Computed values

Task: estimate the PBE0-D3(BJ)//ωB97X-D3(BJ) result for the gas-phase dissociative ionization e⁻ + Si(CH2SiMe3)F3 → SiF3⁺ + CH2SiMe3 + 2 e⁻ (remark: not checked against measurements).
Answer: thermochemical threshold at 0 K 13.52 eV

Task: estimate the B2GP-PLYP-D3(BJ)//ωB97X-D3(BJ) result for the Ru⁻ + C2H4 channel in DEA to Ru(C2H4) in the gas phase (remark: not checked against measurements; an atom's spin-orbit lowering may be too small).
Answer: thermochemical threshold at 0 K 0.70 eV

Task: estimate the B2GP-PLYP-D3(BJ)//ωB97X-D3(BJ) result for the gas-phase dissociative electron attachment e⁻ + CF2BrI → CFBrI + F⁻ (remark: not checked against measurements).
Answer: thermochemical threshold at 0 K 1.32 eV

Q: What does ωB97M-V//ωB97X-D3(BJ) give for the gas-phase dissociative electron attachment e⁻ + Ru(allyl)Cl(CO)3 → RuCl(CO)3⁻ + allyl (remark: not checked against measurements)?
A: The thermochemical threshold at 0 K is 0.00 eV.